Calculated properties

V5WC3 [#156] by MACE-MPA-0 (machine-learned potential) → E_f -0.41 eV per atom
NaMnSe2 [#119] by RPA@PBEsol (remark: doubtful: it includes the strain energy of another functional's geometry) → E_f -0.76 eV per atom
La4S4TeSe [#12] by SG4 → E_f -1.95 eV per atom
CsZnAs [#187] by vdW-DF3-opt2 → E_f -0.50 eV per atom
Al4GaN4As [#44] by HSE06 hybrid DFT (remark: doubtful: it includes the strain energy of another functional's geometry) → E_f -0.89 eV per atom
CsNaCrCl6 [#149] by DFT (PBEsol) → E_f -1.39 eV per atom
TaMo5 [Cmmm] by DFT (PBEsol) → E_f -0.09 eV per atom
Ag2CdSnS2Se2 [#42] by LAK (remark: doubtful: it includes the strain energy of another functional's geometry) → E_f -0.51 eV per atom
Ca2CdO3 [#71] by OFR2 → E_f -2.43 eV per atom
CaIrAs [#187] by rMS-RPBEl → E_f -0.64 eV per atom
Na4H2O2BrCl [#6] by SevenNet-l3i5 (machine-learned potential) → E_f -1.49 eV per atom
MgZnGeO4 [#74] by r2SCAN meta-GGA → E_f -2.14 eV per atom
RbNa2CuO2 [#107] by DFT-LDA (remark: doubtful: it includes the strain energy of another functional's geometry) → E_f -1.25 eV per atom
Ta2O3 [#15] by SCAN+rVV10 → E_f -2.49 eV per atom
Cu3Au-type PdCu3 by DFT-LDA → E_f -0.09 eV per atom
AlO [#139] by BEEF-vdW → E_f -2.38 eV per atom
ZrTi5Sn2 [#139] by SevenNet-l3i5 (machine-learned potential) → E_f -0.30 eV per atom
MgSnAs2 [#33] by r2SCAN meta-GGA → E_f -0.41 eV per atom
Ti2TaN3 [#139] by r2SCAN meta-GGA → E_f -1.67 eV per atom
RbZnLuBr6 [#149] by r2SCAN meta-GGA → E_f -1.82 eV per atom
LaGaIn2O6 [#148] by optPBE-vdW → E_f -2.22 eV per atom
BaSrCaFeS6 [#216] by r2SCAN+rVV10 (remark: doubtful: it includes the strain energy of another functional's geometry) → E_f -1.37 eV per atom
MgYNO [#123] by DFT-LDA (remark: doubtful: it includes the strain energy of another functional's geometry) → E_f -2.40 eV per atom
YHfPtPd [F-43m] by DFT (PBEsol) → E_f -0.85 eV per atom